Simulation summary

crystal  symmetry  system  method  remark  result
amorphous Ga2O3  -  O atom (neighbours Ga at 1.81 Å (which has 4 O), Ga at 1.86 Å (5 O), Ga at 2.08 Å (4 O); 2.18 Å from the defect) at an O vacancy (charge 0; the missing O was bonded to 3 Ga; nearest metals Ga at 1.4 Å, Ga at 1.7 Å, Ga at 2.3 Å, Ga at 3.0 Å and Ga at 3.6 Å)  r²SCAN with a full core hole  such values missed their lab check; a learned potential made the glass  E_onset(with defect) − E_onset(without defect) for the same atom's O K-edge absorption -0.41 eV; E_centroid(with defect) − E_centroid(without defect) for the same atom's O K-edge absorption -0.06 eV
underdense amorphous InGaZnO4 of density 5.53 g/cm³  -  O atom (neighbours Zn at 1.92 Å (which has 4 O), Zn at 1.96 Å (4 O), Zn at 2.01 Å (4 O), Ga at 2.08 Å (5 O)), non-defective cell, melt-quench realization 6, spectrum broadened by 1 eV, photon energies calibrated using the experimental ZnO peak  LAK with a full core hole on r²SCAN geometries  not checked against measurements; a learned potential made the glass  X-ray absorption cross-section σ at O K-edge peak 1 of 4 1.11 Mb; σ_abs at O K-edge peak 2 of 4 0.68 Mb; O K-edge absorption cross section at the 3rd of 4 peaks 0.73 Mb; O K-edge NEXAFS peak height (absolute cross section, 4th of 4 peaks) 0.50 Mb
Bi solute in the Σ19 (331)/[1-10] symmetrical tilt grain boundary of fcc Cu  -  solute on the most highly compressed Cu site, 1.11 nm² of boundary per solute atom  DFT (r2SCAN)  this method missed its lab check  E_seg vs. substitutional solute in bulk Cu (E_seg < 0: segregation favored) -0.11 eV
the product complex of the gas-phase abstraction RuF5 + CH3 → RuF4 + CH3F  -  quintet  ωB97M-V//ωB97X-D3(BJ)  not checked against measurements  H − H(separated reactants) at 298 K -285.0 kJ/mol
Si(100)-(2×1), with one OH and one H on each dimer, and every OH on the same side of the row  -  F atom (in a molecule with no bond to the surface; bonded to Cl) of intact adsorbed ClF3, coverage 0.85 per nm²  PBEsol ΔSCF on r²SCAN+rVV10 geometries  not checked against measurements; the surface is metastable, as it has a lower form; at best metastable, as a reacted form is lower; less sure, as electrons probably drifted into a level that the hole pulls down; a charge-transfer final state, so the main line may lie higher  F 1s CLS (ref. F bonded to Cl in ClF3 gas, heavy-neighbour distance 1.61 Å) -5.68 eV
monoclinic ZrO2  P21/c  As on O's site, on the O site with 4 Zr neighbours at a mean 2.21 Å, net spin 0 μB at charge +5 and 1 μB at charge +4, in a metastable form at charge +5  HISS  it has rearranged away from the named sites; one charge is never the lowest (negative U); an unsure charge correction; the carrier changes its orbital on the way; one vibration describes it poorly; such barriers missed their lab check, and real ones can be far lower  electron capture barrier from Marcus theory (initial charge state +5) 0.21 eV
fluorinated wurtzite ZnO(10-10), with 11.9 F per nm²  -  F atom (in F5Mo; bonded to Mo; one of 3 alike) of reacted MoF6 (split into F5MoO (with O from the slab, on Zn) and F (on Zn)), coverage 0.75 per nm²  r²SCAN on r²SCAN+rVV10 geometries  the surface is metastable, as it has a lower form; other products may be lower  initial-state Bader charge of F (no core hole) -0.54 e; range of initial-state F 1s core-level shifts among like atoms (max − min) 0.29 eV
4H-SiC  -  nitrogen-on-carbon substitution next to a carbon-on-silicon antisite defect, minimum-energy configuration at every charge state  DFT (r2SCAN)  not checked against measurements  algebraically smallest eigenvalue of P_ij, the elastic dipole tensor, in the -1 charge state with E_F at the valence-band edge (positive if the crystal expands) -18.5 eV; second-largest principal value of the elastic dipole tensor P_ij at q = -1 with the Fermi level at the valence band edge (positive sign for expansion) -16.0 eV; largest eigenvalue of the defect force-dipole tensor at charge -1, with the Fermi level at the valence band edge (positive when the defect expands the lattice) 4.9 eV
gas-phase dissociative electron attachment e⁻ + NbO(OH)(OiPr)2 → Nb(OH)(OiPr)2⁻ + O  -  -  r²SCAN-D4//ωB97X-D3(BJ)  not checked against measurements  E_th (thermochemical, 0 K) 7.77 eV
CuAu-I ordered In0.5Ga0.5As  -  silicon-on-indium substitution next to a beryllium-on-gallium substitution, In and Ga in alternate (001) planes (the real alloy is mostly random), charge 0, C1 symmetry, local vibrational mode: the 5th highest of 6  DFT (r2SCAN)  -  Δω_harm (²⁸Si→³⁰Si at defect Si) -9.5 1/cm
interstitial H near the Si(001)/Si2N2O interface  -  on the a-Si2N2O side, 0.4 Å from interface 2, bonds to N: 1 at charge +1, 1 at charge -1  hybrid DFT (HSE06)  one site in one model; one charge is only metastable; the H stays a proton, with its electrons on the stack's own atoms; this method missed its lab check; includes rebonding  total mass-weighted displacement, +1/-1 11.2 amu^½ Å
gas-phase oxidative addition NbCp(CO)3 + H2O → NbHCp(OH)(CO)3  -  -  transition-state theory with Eckart tunneling on ωB97M-V//ωB97X-D3(BJ)  this method missed its lab check on rates; may be far slower at low pressure  log10 of the ratio of reaction rate to collision rate at 100 °C in the high-pressure limit -8.1; log10 of the ratio of reaction rate to collision rate at 200 °C in the high-pressure limit -7.4; log10 of the ratio of reaction rate to collision rate at 300 °C in the high-pressure limit -6.9; log10 of the ratio of reaction rate to collision rate at 400 °C in the high-pressure limit -6.4